Calculated properties

NH$_{2}$* dissociation to NH* + H* at the (0001) surface of ruthenium by rev-vdW-DF2 (remark: this method missed its lab check) -> transition-state energy relative to the adsorbed reactant 0.69 eV
bare NiSi(010), in the setting Pnma, whose b is the shortest axis, surface Si atom (bonded to 4 Ni and Si, and to S of the adsorbate; level with the adsorbate-free surface's top heavy atom) beside intact adsorbed SOCl2, coverage 0.89 per nm² by r2SCAN on r2SCAN+rVV10 geometries (remark: the thin slab distorts; the surface is metastable, as it has a lower form; at best metastable, as a reacted form is lower) -> Si Bader charge (ground state) 0.52 e, Bader atomic charge q(Si) in the core-hole final state, hole charge counted -0.22 e
amorphous In-Ga-Zn oxide (In:Ga:Zn = 1:4:1), Ga atom (neighbours O at 1.82, 1.86 and 1.94 Å; H at 1.56 Å; nearest metal Ga at 3.02 Å; 1.56 Å from the defect) at an O vacancy holding one H (charge +1; as H on metal; the missing O was bonded to 3 Ga; nearest metals Ga at 1.8 Å, Ga at 2.3 Å, Ga at 2.8 Å, Ga at 3.0 Å and Ga at 3.1 Å) by r²SCAN (remark: such values missed their lab check; a learned potential made the glass; the sign means little, as η is near 1) -> C_Q(⁷¹Ga) -25.5 MHz, electric field gradient asymmetry parameter 0.92
the gas-phase oxidative addition Ir(acac) + CH3CH2I → Ir(C2H5)(acac)I, acac: acetylacetonate by r2SCAN-D4//ωB97X-D3(BJ) (remark: the same calculation in ωB97M-V missed its lab check on transition metals' reaction enthalpies) -> heat of reaction ΔH at 298 K -361.9 kJ/mol
the reaction Ru(acac)2(CO)2* → Ru(acac)2(CO)* + CO* on Al-terminated RuAl(100), acac: acetylacetonate by RPBE//rev-vdW-DF2 (remark: this method puts whole depositions too far uphill) -> ΔE$_{r}$ (each adsorbed species calculated separately) -1.23 eV
reduced-density amorphous InGaZnO$_{4}$ (ρ = 5.53 g cm⁻³), In atom (bonded to 6 O; 3.56 Å from the defect) at an O vacancy holding one H (charge +1; as H on metal; the missing O was bonded to 1 In, 1 Ga and 1 Zn; nearest metals Zn at 1.9 Å, In at 2.1 Å, Ga at 2.7 Å, Zn at 3.4 Å and Zn at 3.4 Å) by LAK on r2SCAN geometries (remark: such values missed their lab check, which had only other elements; a learned potential made the glass; includes a lasting rearrangement of the glass; the sign means little, as η is near 1) -> QCC C_Q for In-115 -191 MHz
Hf$_{2}$Si$_{2}$O$_{5}$N$_{2}$ (amorphous), reaction Si-N + H2O → Si-OH + H-N of one molecule with one Si-N bond, one bond picked for low TS energy, r = 1.69 Å, attacked Si coordination: 3 O + 1 N, leaving N coordination: 1 Si + 3 Hf (95°, 97°, 138° to the bond) by transition-state theory on r2SCAN+rVV10 (remark: not checked against measurements; a learned potential made the glass; other bonds change too; may be several orders of magnitude too high; the search is unsure in glasses with a metal; includes the molecule's move from another atom, where it may react more easily; the attacked bond doesn't fully break; no tunnelling or back reaction) -> log₁₀ of the elementary-step rate constant in s⁻¹ once the molecule has reached the bond, at 25 °C 1.0
reaction SiH$_{3}$SiH$_{2}$* → SiH$_{3}$* + SiH$_{2}$* on Si-terminated IrSi(011) (axes b < a < c) by harmonic transition-state theory on optB88-vdW//rev-vdW-DF2 (remark: the same calculation in rev-vdW-DF2 missed its lab check on barriers; further bonds break past the saddle) -> log10 of the reverse rate constant in s⁻¹ at 300 °C, per site at unit coverages 0.5
pair of neutral Ar and V atoms in vacuum, lowest electronic state found, relative to the separated-atom limit by scalar-relativistic r2SCAN (remark: not checked against measurements) -> interaction energy ΔE$_{int}$ at 0.2 Å 7987.8 eV, interaction energy ΔE$_{int}$ at 0.25 Å 5096.3 eV, interaction energy ΔE$_{int}$ at 0.3 Å 3349.2 eV, interaction energy ΔE$_{int}$ at 0.35 Å 2290.0 eV, interaction energy ΔE$_{int}$ at 0.4 Å 1616.0 eV, interaction energy ΔE$_{int}$ at 0.45 Å 1169.4 eV
CF$_{3}$CCHF⁻ formation from gas-phase CF$_{3}$CF=CHF by electron attachment with loss of a neutral fluorine atom, parent molecule: (Z)-1,2,3,3,3-pentafluoropropene by PBE0-D3(BJ)//ωB97X-D3(BJ) (remark: not checked against measurements) -> thermodynamic threshold energy at 0 K 2.62 eV
B33 NiZr (Cmcm, orthorhombic), r2SCAN cell and atomic positions, with b > c > a by r2SCAN + spin-orbit coupling (remark: the lattice has imaginary phonons at 295 K in one or more functionals) -> ballistic conductance per unit area across the (111) plane 0.507 ×10¹⁵ S/m²
wurtzite ZnO (P63mc), Mn on Zn's site, net spin 4 μB at charge +1 and 5 μB at charge 0 by HSE06 + one-dimensional multiphonon theory (remark: the carrier changes its orbital on the way; from an extrapolated curve; such values missed their lab check badly, and real capture can be far faster) -> direct multiphonon hole capture cross-section at 300 K, charge state 0 1.1e-14 cm², direct multiphonon hole capture cross-section at 150 K, charge state 0 1.8e-14 cm², direct multiphonon hole capture cross-section at 450 K, charge state 0 7.7e-15 cm², direct multiphonon rate coefficient for hole capture at T = 300 K into the defect with initial charge q = 0 9.7e-08 cm³/s, local Arrhenius activation energy of the cross-section for capturing a hole at charge 0, near 300 K -0.02 eV
perovskite BaTiO3, stress-free, space group R3m by HSE06 on r2SCAN+rVV10 geometries (remark: not checked against measurements) -> theoretical E$_{gap}$ 3.87 eV
TiN(100) (bare) versus OH-terminated a-SiO$_{2}$ at 4.1 per nm², initial uptake of bis(cyclopentadienyl)ruthenium after the inhibitor aniline (100 Pa; a full layer wherever it stays), p$_{precursor}$ = 10 Pa by transition-state theory on r2SCAN+rVV10 (no better than guessing on published processes) (remark: this method missed its lab check on sticking probabilities; first steps on ideal surfaces, not a film's selectivity; one patch of a glass that a learned potential made; the slab has a lower form; this approach missed its lab check on selectivity; uptake on TiN(100) may be too low) -> log10 of the uptake rate on TiN(100) over that on SiO$_{2}$ at 150 °C -23.9, log10 of the uptake rate on TiN(100) over that on SiO$_{2}$ at 250 °C -20.1, log10 of the uptake rate on TiN(100) over that on SiO$_{2}$ at 350 °C -17.5
orthorhombic (Pca2_1) Hf$_{0.5}$Zr$_{0.5}$O$_{2}$(001) ferroelectric capacitor with Mo(110) electrodes at zero bias, 10 cation planes thick, ordered alloy, bcc Mo strained to fit the film, abrupt single-domain model, polarization counted from cubic fluorite, at the interface that the polarization points toward by r2SCAN+rVV10 (remark: not checked against measurements; the film reconstructed here) -> areal density of contacts between oxygen in the film and molybdenum in the electrode 11.4 per nm², smallest interatomic separation between film-side O and electrode-side Mo 2.11 Å, avg. contact length, film O to electrode Mo 2.17 Å, areal density of contacts between hafnium in the film and molybdenum in the electrode 13.9 per nm², smallest interatomic separation between film-side Hf and electrode-side Mo 2.79 Å, avg. contact length, film Hf to electrode Mo 3.27 Å
diffusion of the Co self-interstitial along the coincidence interface of CoAl(110) with Si-terminated 3C-SiC(111), matched at 8:11 surface cells, rotated by 12.4°, SiC strained by 3.1% and -3.3% by RPBE (remark: the same calculation in r2SCAN missed its lab check; an idealized interface; the host has moments that may be an artifact; not relaxed in its magnetic state; the interface was relaxed in a higher electronic state) -> segregation energy of the defect from the CoAl lattice interior (negative = trapped at the boundary) -4.38 eV
gaseous tetrakis(ethylmethylamido)tin (Sn(NEtMe)4), C atom (bonded to 2 H, N and C; one of 4 alike), molecule in isolation by RPBE ΔSCF on r2SCAN+rVV10 geometries -> C 1s core-electron binding energy (CEBE) relative to vacuum after calibration to a single measured line 290.71 eV, ΔBE(C 1s) vs. gas-phase CH$_{4}$ (reference C bonded to 4 H) -0.13 eV
Al interstitial in a-TiO$_{2}$, q = +3 e, averaged over the simulation cells by HSE06 on r2SCAN geometries (remark: not checked against measurements; a learned potential made the glass) -> overall barrier to travel 10 Å from the most stable position 2.37 eV
surface reaction SiF$_{2}$_ads → SiF_ads + F_ads on Ti$_{5}$Si$_{3}$(0001), Si/Ti termination by harmonic transition-state theory on optB88-vdW//rev-vdW-DF2 (remark: the same calculation in rev-vdW-DF2 missed its lab check on barriers; the program warned about an electronic state; the barrier may be too low, as DFT didn't follow the whole path) -> log10 of the forward rate constant in s⁻¹ at 200 °C 7.9, log10 of the forward rate constant in s⁻¹ at 300 °C 8.9, log10 of the forward rate constant in s⁻¹ at 400 °C 9.7, log10 of the reverse rate constant in s⁻¹ at 300 °C, per site at unit coverages 3.2, log10 of the reaction probability per gas-surface collision at 300 °C 0.0
entrance-channel complex of the gas-phase GeCl$_{2}$ + SiH$_{3}$ → GeCl + SiH$_{3}$Cl abstraction, doublet state by PW6B95-D3(BJ)//ωB97X-D3(BJ) (remark: not checked against measurements) -> H$_{rel}$ (298 K, separated reactants as zero) -111.1 kJ/mol
beta-tungsten monoboride by r2SCAN + Boltzmann transport (remark: this method missed its lab check) -> phonon-limited electrical resistivity along a at 373 K 21.6 μΩ·cm, electron-phonon resistivity at 373 K along [010] 16.1 μΩ·cm, c-axis phonon-limited resistivity at 373 K 14.7 μΩ·cm, ρ$_{ph}$,avg at 373 K (average over directions) 17.0 μΩ·cm
adsorbed SiBr$_{3}$ on Si–Ti-terminated C54-TiSi$_{2}$(131) (lattice constants ordered a < b < c) by rev-vdW-DF2 (remark: this method missed its lab check; some starts fell apart, so it may be short-lived) -> formation energy relative to HBr(g), SiH$_{4}$(g) and H$_{2}$(g) -4.73 eV
CH$_{2}$C(OH)CHCO* dissociation to CH$_{2}$C(O)CHCO* + H* at the (111) surface of nickel by harmonic transition-state theory on RPBE//rev-vdW-DF2 -> log10 of the forward rate constant in s⁻¹ at 200 °C 6.1, log10 of the forward rate constant in s⁻¹ at 300 °C 7.2, log10 of the forward rate constant in s⁻¹ at 400 °C 8.1, log10 of the reverse rate constant in s⁻¹ at 300 °C, per site at unit coverages 5.9, log10 of the reaction probability per gas-surface collision at 300 °C -5.5
Si dangling bond (backed by one Ge, one O and one Si) near the interface of HfO$_{2}$/SiO$_{2}$ on Si$_{0.75}$Ge$_{0.25}$(001) strained to Si, 0.6 Å into the Si0.75Ge0.25 from interface 1, the upper (001) face of Si0.75Ge0.25 against SiO2, total charge 0, reaction: Si• + HCl → Si-Cl + H by HSE (remark: one path at one site in one model; the released atom ends up bonded, not free; an end point may not be fully relaxed; the products have a lower arrangement; not checked against measurements) -> energy of the final state with respect to the neutral dangling bond plus free HCl 0.17 eV